r²SCAN+rVV10 run on orthorhombic Sb2Se3 [Pnma], W_Sb defect, Wyckoff 4c, CN = 5 (Se), d_avg = 2.84 Å (remark: the spin is unsure; a lower state may be missing; this charge state isn't settled) finished: on-site magnetic moment of W in the +2 charge state, integrated over the PAW sphere = 0.78 μB, on-site magnetic moment of W in the 0 charge state, integrated over the PAW sphere = 2.25 μB
DFT-r2SCAN run on rhombohedral BaO3Ti, W_i defect (remark: the spin is unsure; a lower state may be missing; the guest may have taken a host atom's site; this charge state isn't settled) finished: on-site magnetic moment of W in the +5 charge state, integrated over the PAW sphere = 0.01 μB, on-site magnetic moment of W in the +3 charge state, integrated over the PAW sphere = -0.04 μB, on-site magnetic moment of W in the +2 charge state, integrated over the PAW sphere = 0.27 μB